Compound	Case	Method	Remark	Intrinsic coercive field for forward switching, from the steepest slope of the energy path [MV/cm]	Intrinsic coercive field from the maximum slope of the switching path, backward [MV/cm]
Lu-substituted wurtzite AlN (16.7% cation-site substitution)	(0001) film, 0% biaxial strain, Al$_{40}$Lu$_8$N$_{48}$ SQS cell, homogeneous polarization switching via the h-BN-like structure	r²SCAN+rVV10	this method missed its lab check; real films switch at far lower fields	32.4	32.3
Ti-alloyed polar Pca2₁ HfO$_2$ with Ti on 9.38% of cation sites	fully relaxed, one Hf$_{29}$Ti$_3$O$_{64}$ SQS, uniform shift-across (SA) switching path through Pbcm, O passing through the cation planes	DFT-LDA	the same calculation in r2SCAN+rVV10 missed its lab check; real films switch at far lower fields	17.3	17.4
polar orthorhombic (Pca21) Hf0.5Zr0.5O2 with Ti on 6.25% of the cation sites	(001) film at -1% biaxial strain, one quasi-random Hf15Zr15Ti2O64 cell, uniform polarization reversal with the polar and spacer layers swapping roles	DFT-LDA	the same calculation in r2SCAN+rVV10 missed its lab check; real films switch at far lower fields	14.7	14.8
polar orthorhombic (Pca21) Hf0.5Zr0.5O2 with Mg on 3.12% of the cation sites and compensating vacancies on 1.56% of the O sites	(111) film at -1% biaxial strain, one quasi-random Zr16Hf15MgO63 cell, uniform polarization reversal with oxygen crossing the cation planes, through Pbcm	r²SCAN+rVV10	this method missed its lab check; real films switch at far lower fields	15.2	15.4